Calculated properties

HSE06 predicts that Be_Zr in ZrSiO4 (zirconium(IV) silicate) (I41/amd) has a distance from the Be atom to its nearest neighbour, O (charge +3) of 1.55 Å, a displacement of the Be atom from the lattice site (charge +3) of 1.19 Å, a distance from the Be atom to its nearest neighbour, O (charge +2) of 1.56 Å, a displacement of the Be atom from the lattice site (charge +2) of 1.15 Å, a distance from the Be atom to its nearest neighbour, O (charge 0) of 1.55 Å and a displacement of the Be atom from the lattice site (charge 0) of 1.22 Å. r2SCAN predicts that a Ga atom (bonded to 4 O; 3.49 Å from the defect) at an O vacancy holding one H (charge -1; as H on metal; the missing O was bonded to 2 In and 2 Ga; nearest metals Ga at 1.8 Å, In at 2.4 Å, Ga at 2.5 Å, In at 3.1 Å and In at 3.3 Å) in amorphous 2:3:1 indium-gallium-zinc oxide (remark: not checked against measurements; a learned potential made the glass; it may ionize in a larger cell; metals trap two of the electrons, and in HSE06 such forms are almost never as stable as charge +1; without the cell's charged background, about 0.2 eV higher per unit of positive charge; with the core hole its sign may differ) has an initial-state Ga 1s binding-energy shift (relative to its element's mean in the defect-free film) of 0.17 eV and an initial-state Ga 1s binding-energy shift (relative to the same atom without the defect) of -0.08 eV. DD-PBE0 on HSE06 geometries predicts that the La_Zr–Hf_Zr center in baddeleyite (zirconium oxide) (charge 0, spin 1/2, about C1 symmetry, nucleus: Zr with 7 O at 2.01 to 2.35 Å, 2.12 Å from the atom with the most spin) (remark: a lower, rearranged state exists; the isotropic part lacks core polarization) has an axial ⁹¹Zr hyperfine coupling b (A∥ = a + 2b) of -0.98 MHz. r2SCAN+rVV10 predicts that the band of the O-H stretch of OH bonded to three Y (one mode per cell) at the reacting site after the step O-H* + MoO2Cl2 → O-MoO2Cl* + HCl on hydroxylated bixbyite Y2O3(111) surface with 3.1 bridging OH/nm² (1.9 nm² per periodic cell) (remark: the product may have lower forms) has a mean length of the stretching bonds of 0.961 Å and a Cartesian force constant between the bond's two atoms (along the bond) of 50.2 eV/Å². HSE06 on r2SCAN geometries gives an O atom (bonded to 2 Ga and 1 Zn; 2.86 Å from the defect) at interstitial H (charge +1; as a hydroxyl; nearest metals Ga at 2.4 Å, Zn at 2.4 Å, Ga at 3.0 Å, Zn at 3.1 Å and Zn at 3.5 Å) in amorphous Ga-Zn oxide (Ga:Zn = 1:1) (remark: such values missed their lab check; a learned potential made the glass) a quadrupole coupling C_Q of ¹⁷O of -4.20 MHz. optB88-vdW//rev-vdW-DF2 predicts that CH3(a) → CH2(a) + H(a) on the Si-terminated (110) face of Mo5Si3 (remark: not checked against measurements) has a reaction energy (each species adsorbed separately) of -0.02 eV. harmonic transition-state theory on optB88-vdW//rev-vdW-DF2 gives O abstraction from N2O* forming N2* and O* on Mo(110) functionalized with 2.3 acac per nm² (1.75 nm² cell, acac: acetylacetonate) (remark: the same calculation in rev-vdW-DF2 missed its lab check on clean surfaces' barriers; the layer rearranges into a higher form than its reference, and a lower one may exist; an adsorbed state may be short-lived; it may split as it lands; the layer has a lower arrangement that the search missed) a log10 of the forward rate constant in s⁻¹ (200 °C) of 13.0, a log10 of the forward rate constant in s⁻¹ (300 °C) of 13.1 and a log10 of the forward rate constant in s⁻¹ (400 °C) of 13.1. DD-PBE0 on HSE06 geometries gives C on O's site next to Ga on Al's site in alpha-Al2O3 (R-3c) (charge +1, spin 1/2, about C1 symmetry, nucleus: Al with 6 O at 1.81 to 2.00 Å, 2.93 Å from the atom with the most spin) (remark: this charge is never the stable one) a quadrupole coupling eQVzz/h of ²⁷Al of 6.11 MHz and a net spin on the atom (in its Voronoi cell) of 0.006 electrons.